When a 2D form of tungsten selenide WSe$_2$ is calculated with DFT-PBEsol, the ionization potential (IP) is 5.14 eV.
When a (10$\bar{1}$0) slab of magnesium yttrium copper silicide Mg$_3$Y$_3$CuSi$_2$ (space group P$\bar{6}$2m) (18.5 Å thick layer) is calculated with DFT (r2SCAN), the mean nearest-neighbour (NN) spacing is 2.811 Å, the slab thickness d between the centres of the outermost atoms is 17.46 Å and the minimum atomic pair distance r$_{min}$ is 2.683 Å.